Computed values

The recoil ejection of H from the surface of β-Si3N4(0001) with 6.0 F and 6.0 NH per nm² (kick along the outward normal to the H atom, which has 1 H-N bond to the surface and lies 0.45 Å below the highest atom, 1.50 nm² cell at 0 K, one trajectory after a recoil of 5.455 eV) was studied in r²SCAN molecular dynamics, where its maximum force opposing ejection of the H atom equals 5.43 eV/Å, its H rise at F_max equals 0.44 Å, its zenith angle of the direction of travel as the ejected H clears the surface equals 32 degrees, its lateral translational energy of H upon detachment from the surface equals 0.08 eV, its E_k(slab) when the H gets clear of the surface equals 0.13 eV and its greatest atomic displacement in the substrate at the instant the recoiling H escapes equals 0.11 Å.